First-principles data

- 1T-NbSe2, applied [11-20]–[0001] shear of +1.8%: GFN1-xTB (tight binding) near-Fermi-level density of states (DOS, window half-width ≈ 0.2 eV) 1.216 states/eV per atom, avg. Fermi velocity vF 2.030 10⁵ m/s, E_strain 0.726 meV/atom, τ 0.751 GPa
- V2InN (R-3m): PBEsol directionally averaged resistivity–mean free path product 8.095 10⁻¹⁶ Ω m², in-plane ρλ product 8.105 10⁻¹⁶ Ω m², c-axis resistivity scaling figure of merit (ρ0λ) 8.075 10⁻¹⁶ Ω m², ν_VRH 0.322, longitudinal wave velocity of the polycrystalline aggregate 5.919 km/s, polycrystalline shear wave velocity 3.032 km/s
- K2BaMgP2 (P-4m2): TASK hole effective mass (harmonic mean over directions) 3.544 m₀
- Pb4CdSTe4 (R-3m), +1.6% biaxial strain parallel to (0001): PET-OMAD-S (machine-learned potential) E_strain 2.050 meV/atom, avg. in-plane stress (+ = tension) 0.735 GPa
- Li6S2Se (I4/mmm): HSE06 theoretical smallest direct gap 4.402 eV
- PbSiGe6 (I-4), under biaxial strain of +3% in the (001) plane, other dimensions fixed: r2SCAN+SOC near-Fermi-level density of states (DOS, window half-width ≈ 0.2 eV) 0.026 states/eV per atom, E_strain 19.05 meV/atom, avg. in-plane stress (+ = tension) 3.899 GPa
- MgIr2Sn2 (P-3m1): r2SCAN room-temperature resistivity 14.2 μΩ·cm
- Nb3Mo5 (Im-3m): PBEsol (remark: without LO-TO splitting) ω_max(Γ) 266 cm⁻¹
- CaLaTi2O6 (R32): MS-PBEl ΔHf -3.20 eV/atom
- Cs2NaFeCl6 double perovskite (Fm-3m), applied [001]–[110] shear of +1.5%: revTPSS total magnetic moment per atom 0.10 μ_B/atom
- YScAu2Ga2 (P-3m1), in the unit cell of YScCu2Ga2: PBEsol c-axis resistivity scaling figure of merit (ρ0λ) 13.88 10⁻¹⁶ Ω m²
- ScAgZn2 (Fm-3m): HSE06 average volume per atom 16.8 Å³/atom